{"formula": "2H-MoS2 (P63/mmc) with Sn on 4.17% of the Mo sites (7.7×10²⁰ cm⁻³)", "case": "bulk layered crystal, periodic array of neutral dopants, at the undoped r2SCAN+rVV10 lattice, site symmetry mm2, no spin-orbit coupling", "xc": "TASK on r2SCAN+rVV10 geometries", "remark": "not checked against measurements; another form is close in energy, and other methods may prefer it; its carriers are neither clearly free nor bound; the valence band edge is ill-defined", "theoretical mean energy of the minority-spin impurity band in the gap (above the valence band edge) [eV]": 0.18, "theoretical bottom of the minority-spin impurity band in the gap (above the valence band edge) [eV]": 0.04, "theoretical top of the minority-spin impurity band in the gap (above the valence band edge) [eV]": 0.35, "filling of the minority-spin impurity band in the gap [%]": 1, "share on Sn of the minority-spin impurity band in the gap [%]": 3, "share on Sn's neighbors of the minority-spin impurity band in the gap [%]": 7}
{"formula": "4H-SiC (P63mc) doped with zinc to 1.3×10²¹ cm⁻³ (2.78% of the silicon sites)", "case": "neutral dopant in a periodic supercell, hexagonal site with 4 C neighbors, undoped r2SCAN lattice parameters, 3m site symmetry, without SOC", "xc": "TASK on r2SCAN geometries", "remark": "not checked against measurements; another form is close in energy, and other methods may prefer it; its carriers are neither clearly free nor bound; the valence band edge is ill-defined", "theoretical mean energy of the minority-spin impurity band in the gap (above the valence band edge) [eV]": 0.44, "theoretical bottom of the minority-spin impurity band in the gap (above the valence band edge) [eV]": 0.22, "theoretical top of the minority-spin impurity band in the gap (above the valence band edge) [eV]": 0.74, "filling of the minority-spin impurity band in the gap [%]": 6, "share on Zn of the minority-spin impurity band in the gap [%]": 17, "share on Zn's neighbors of the minority-spin impurity band in the gap [%]": 39}
{"formula": "P-4m2 GaAlAs2 doped with 1.4×10²¹ cm⁻³ C (12.5% of the Al sites)", "case": "non-SOC calculation, ordered alloy host at its undoped r2SCAN lattice constants, periodic neutral impurity array", "xc": "LAK on r2SCAN geometries", "remark": "not checked against measurements", "theoretical mean energy of the minority-spin impurity band in the gap (above the valence band edge) [eV]": 1.56, "theoretical bottom of the minority-spin impurity band in the gap (above the valence band edge) [eV]": 1.09, "theoretical top of the minority-spin impurity band in the gap (above the valence band edge) [eV]": 1.72, "filling of the minority-spin impurity band in the gap [%]": 11, "share on C of the minority-spin impurity band in the gap [%]": 20, "share on C's neighbors of the minority-spin impurity band in the gap [%]": 37}